Simulation summary

Within r2SCAN+rVV10, monoclinic O8PbSn3 (P21/c) is found to have a crystallographic density Dx of 7.69 g/cm³ and a cohesive energy Ec of 4.74 eV per atom.
Within r²SCAN, Ce5Fe2B6 (R-3m) is found to have a crystallographic density Dx of 7.20 g/cm³, an energy above the lowest-energy combination of other phases of -9 meV atom⁻¹, a cohesive energy Ec of 5.50 eV per atom and a density of states at the Fermi level of 0.93 per eV per atom.
tetragonal Mn2MoO6 (P42/mnm) was studied in r2SCAN+U, where its crystallographic density Dx equals 5.39 g/cm³, its energy above the lowest-energy combination of other phases equals 41 meV atom⁻¹ and its density of states at the Fermi level equals 0.18 per eV per atom.
Sr3Ca3P4 (R32) was studied in LAK, where its crystallographic density Dx equals 2.62 g/cm³.
Within PBE, CsBeF3 (Pnma) is found to have a crystallographic density Dx of 3.36 g/cm³, an energy above the lowest-energy combination of other phases of -13 meV atom⁻¹ and a cohesive energy Ec of 4.73 eV per atom.
Within r²SCAN, orthorhombic KN4O2Re3 (Amm2) is found to have a crystallographic density Dx of 7.97 g/cm³, an energy above the lowest-energy combination of other phases of -7 meV atom⁻¹ and a cohesive energy Ec of 5.57 eV per atom.
Cs2SiH6 (Fm-3m) was studied in r²SCAN, where its crystallographic density Dx equals 3.22 g/cm³, its energy above the lowest-energy combination of other phases equals -111 meV atom⁻¹ and its cohesive energy Ec equals 2.51 eV per atom.
Within r²SCAN, rhombohedral N2TiV (R-3m) is found to have a crystallographic density Dx of 5.68 g/cm³, a cohesive energy Ec of 6.35 eV per atom and a density of states at the Fermi level of 0.118 per eV per atom.
Within r²SCAN, tetragonal Gd2MgPd2 (P4/mbm) is found to have a crystallographic density Dx of 8.07 g/cm³, an energy above the lowest-energy combination of other phases of 3 meV atom⁻¹, a cohesive energy Ec of 4.31 eV per atom and a density of states at the Fermi level of 0.67 per eV per atom.
Within r2SCAN+rVV10, monoclinic HgPb4S5 (C2) is found to have a crystallographic density Dx of 7.63 g/cm³, an energy above the lowest-energy combination of other phases of 7 meV atom⁻¹ and a cohesive energy Ec of 3.43 eV per atom.
triclinic K2MnO7P2 (P1) was studied in r2SCAN+U, where its crystallographic density Dx equals 2.70 g/cm³ and its energy above the lowest-energy combination of other phases equals 27 meV atom⁻¹.
tetragonal Ag2Lu (I4/mmm) was studied in r²SCAN, where its crystallographic density Dx equals 10.78 g/cm³, its energy above the lowest-energy combination of other phases equals -53 meV atom⁻¹, its cohesive energy Ec equals 3.67 eV per atom and its density of states at the Fermi level equals 0.32 per eV per atom.